{"formula": "GaN (P63mc) with Zr on 2.78% of the Ga sites (1.2×10²¹ cm⁻³)", "case": "periodic array of neutral dopants, at the undoped r2SCAN lattice, site symmetry 3m", "xc": "r²SCAN", "remark": "not checked against measurements", "mean nearest-neighbor distance of Zr [Å]": 2.049, "shortest nearest-neighbor distance of Zr [Å]": 2.045, "longest nearest-neighbor distance of Zr [Å]": 2.060, "displacement of Zr from the lattice site [Å]": 0.04, "mean nearest-neighbor distance of the replaced atom in the undoped host [Å]": 1.948}